[transition-state theory on r2SCAN+rVV10] amorphous SiO₂ with 4.1 OH per 100 Å² of surface, bis(cyclopentadienyl)ruthenium adsorbed on a full inhibitor layer of trimethoxy(propyl)silane (bound by Si(nPr)(OMe)3 + H* → SiC5H13O2* + CH4O; 2.8 per nm²), less one molecule per cell,, supercell area 1.45 nm², p_gas = 10 Pa (remark: not checked against measurements; one patch of a glass that a learned potential made; the slab has a lower form; with estimated vibrations): log10 of the equilibrium fractional coverage of the molecular (non-dissociated) precursor state at 250 °C, ignoring its reactions = -6.2
[transition-state theory on rev-vdW-DF2//r2SCAN+rVV10] clean Ru(0001) surface, HfCl4 adsorbed on a full inhibitor layer of benzenethiol (bound by PhSH → C6H5* + S* + ½ H2; 1.9 per nm²), supercell area 1.57 nm², p_gas = 10 Pa (remark: not checked against measurements; the inhibitors move aside, over an unknown barrier; with estimated vibrations): log10 of the equilibrium fractional coverage of the molecular (non-dissociated) precursor state at 250 °C, ignoring its reactions = -9.9
[transition-state theory on ωB97M-V//r2SCAN+rVV10] amorphous HfO₂ with 6.7 OH per 100 Å² of surface, tetrakis(dimethylamido)hafnium adsorbed on a full inhibitor layer of (dimethylamino)trimethylsilane (bound by SiMe3(NMe2) + H* → SiC3H9* + C2H7N; 2.5 per nm²), less one molecule per cell,, supercell area 1.19 nm², p_gas = 10 Pa (remark: not checked against measurements; one patch of a glass that a learned potential made; with estimated vibrations): log10 of the equilibrium fractional coverage of the molecular (non-dissociated) precursor state at 250 °C, ignoring its reactions = -5.0
[transition-state theory on ωB97M-V//r2SCAN+rVV10] a-Si₃N₄ surface bearing 4.3 NH₂ groups and 4.3 NH groups per nm², (benzene)(1,3-cyclohexadiene)ruthenium adsorbed, supercell area 1.16 nm², p_gas = 10 Pa (remark: not checked against measurements; one patch of a glass that a learned potential made; the slab has a lower form): log10 of the equilibrium fractional coverage of the molecular (non-dissociated) precursor state at 250 °C, ignoring its reactions = -4.7
[transition-state theory on r2SCAN+rVV10] amorphous Al₂O₃ with 7.2 OH per 100 Å² of surface, MoCl5 adsorbed on a full inhibitor layer of 1,2,4-triazole (bound by triazole + OH* → C2H2N3* + H2O; 2.7 per nm²), less one molecule per cell,, supercell area 1.11 nm², p_gas = 10 Pa (remark: not checked against measurements; one patch of a glass that a learned potential made; the slab has a lower form; with estimated vibrations): log10 of the equilibrium fractional coverage of the molecular (non-dissociated) precursor state at 400 °C, ignoring its reactions = -1.2
[transition-state theory on r2SCAN+rVV10] clean Cu(111) surface, HfCl4 adsorbed on a full inhibitor layer of methanesulfonic acid (bound by MeSO3H → CH3SO3* + ½ H2; 5.4 per nm²), supercell area 1.48 nm², p_gas = 10 Pa (remark: not checked against measurements; the reference layer relaxed to a lower form; with estimated vibrations): log10 of the equilibrium fractional coverage of the molecular (non-dissociated) precursor state at 250 °C, ignoring its reactions = -2.7
[transition-state theory on r2SCAN+rVV10] clean (100)-oriented TiN surface, H2 adsorbed on a full inhibitor layer of acetylacetone (enol) (bound by Hacac → C5H7O2* + ½ H2; 3.4 per nm²), supercell area 1.78 nm², p_gas = 10 Pa (remark: this method missed its lab check on layers' densities and losses): log10 of the equilibrium fractional coverage of the molecular (non-dissociated) precursor state at 250 °C, ignoring its reactions = -8.4
[transition-state theory on optB88-vdW//r2SCAN+rVV10] amorphous TiO₂ with 4.1 OH per 100 Å² of surface, MoO2Cl2 adsorbed on a full inhibitor layer of 3-hexyne (bound by hexyne + H* → C6H11*; 2.7 per nm²), supercell area 1.46 nm², p_gas = 10 Pa (remark: not checked against measurements; one patch of a glass that a learned potential made; with estimated vibrations): log10 of the equilibrium fractional coverage of the molecular (non-dissociated) precursor state at 400 °C, ignoring its reactions = -8.2
[transition-state theory on optB88-vdW//r2SCAN+rVV10] clean Mo(110) surface, HfCl4 adsorbed on a full inhibitor layer of acetylacetone (enol) (bound by Hacac → C5H7O2* + ½ H2; 3.3 per nm²), less one molecule per cell,, supercell area 1.54 nm², p_gas = 10 Pa (remark: not checked against measurements; with estimated vibrations): log10 of the equilibrium fractional coverage of the molecular (non-dissociated) precursor state at 250 °C, ignoring its reactions = -0.5
[transition-state theory on ωB97M-V//r2SCAN+rVV10] hydroxylated monoclinic ZrO2(-111), with 4.5 bridging OH per nm², MoO2Cl2 adsorbed on a full inhibitor layer of acetic acid (bound by AcOH + OH* → C2H3O2* + H2O; 4.5 per nm²), less one molecule per cell,, 1.33 nm² cell, gas at 10 Pa (remark: not checked against measurements; with estimated vibrations): log10 of the equilibrium fractional coverage of the molecular (non-dissociated) precursor state at 400 °C, ignoring its reactions = 0.0
[transition-state theory on r2SCAN+rVV10] bare W(110), bis(tert-butylimido)bis(dimethylamido)molybdenum adsorbed on a full inhibitor layer of acetylacetone (enol) (bound by Hacac → C5H7O2* + ½ H2; 2.7 per nm²), 1.48 nm² cell, gas at 10 Pa (remark: not checked against measurements; with estimated vibrations): log10 of the equilibrium fractional coverage of the molecular (non-dissociated) precursor state at 250 °C, ignoring its reactions = -8.1
[transition-state theory on r2SCAN+rVV10] Cu native-oxide surrogate, Cu₂O(100) with 5.6 bridging OH per square nanometer, acetylacetone (enol) adsorbed, supercell area 1.43 nm², p_gas = 10 Pa (remark: not checked against measurements): log10 of the equilibrium fractional coverage of the molecular (non-dissociated) precursor state at 250 °C, ignoring its reactions = -5.7
[transition-state theory on rev-vdW-DF2//r2SCAN+rVV10] bare Pt(111), tetrakis(dimethylamido)hafnium adsorbed on a full inhibitor layer of bis(dimethylamino)dimethylsilane (bound by SiMe2(NMe2)2 → SiC6H17N2* + ½ H2; 1.2 per nm²), 1.67 nm² cell, gas at 10 Pa (remark: not checked against measurements; with estimated vibrations): log10 of the equilibrium fractional coverage of the molecular (non-dissociated) precursor state at 250 °C, ignoring its reactions = -9.4